Calculated properties

hydroxylated (0001) surface of wurtzite ZnO with 5.6 bridging OH groups per nm², N atom (in C4H12GaN2; bonded to 2 C and Ga) of the adsorbed product of the step O-H* + Ga(NMe2)3 → O-Ga(NMe2)2* + HNMe2, coverage = 0.92/nm2 by r2SCAN+rVV10 (remark: the slab has an unscreened polarization field; the product may have lower forms) => internuclear distance of the nitrogen-carbon bond 1.44 angstrom, internuclear distance of the nitrogen-gallium bond 1.85 angstrom, z coordinate relative to the highest non-hydrogen atom of the slab without adsorbate 3.3 angstrom
hydroxyl-covered β-Ga2O3(010) slab with 5.8 terminal and 5.8 bridging OH per nm² of surface, N atom (in C9H17N2Zr; bonded to 2 C and Zr) of the adsorbed product of the step O-H* + ZrCp(NMe2)3 → O-Zr(C5H5)(NMe2)2* + HNMe2, coverage = 0.73/nm2 by r2SCAN+rVV10 (remark: the product may have lower forms) => internuclear distance of the nitrogen-carbon bond 1.45 angstrom, internuclear distance of the nitrogen-zirconium bond 2.10 angstrom, z coordinate relative to the highest non-hydrogen atom of the slab without adsorbate 2.1 angstrom
(2×1)-reconstructed Ge(100) surface with each dimer atom capped by one Cl, N atom (in C8H24HfN4; bonded to 2 C and Hf; one of 3 alike) of reacted Hf(NMe2)4 (turned into C8H24ClHfN4 (with Cl from the slab, on Ge)), coverage = 0.78/nm2 by r2SCAN+rVV10 (remark: other products may be lower) => internuclear distance of the nitrogen-carbon bond 1.45 angstrom, internuclear distance of the nitrogen-hafnium bond 2.05 angstrom, z coordinate relative to the highest non-hydrogen atom of the slab without adsorbate 2.8 angstrom
bare Mo(110), N atom (bonded to 2 C and Hf) of intact adsorbed Hf(NEt2)4, coverage 0.65 per nm² by r2SCAN+rVV10 => internuclear distance of the nitrogen-carbon bond 1.46 angstrom, internuclear distance of the nitrogen-hafnium bond 2.11 angstrom, z coordinate relative to the highest non-hydrogen atom of the slab without adsorbate 4.8 angstrom